DFT results

Compound	Symmetry	System	Functional	Result
ReFeAs	P-62m	Ni substituting for Fe, 16.7% Ni	DFT-LDA	near-Fermi-level density of states (DOS, window half-width ≈ 0.4 eV) 0.816 states/eV per atom; spin polarization near the Fermi level 1.00 %; net magnetic moment of the simulation cell (spin only) 1.376 μ_B; largest local magnetic moment (spin contribution) 0.661 μ_B
HfTa2C3	P2/m	Si substituting for C (site 2 of 4), 8.33% Si	SCAN	near-Fermi-level density of states (DOS, window half-width ≈ 0.4 eV) 0.284 states/eV per atom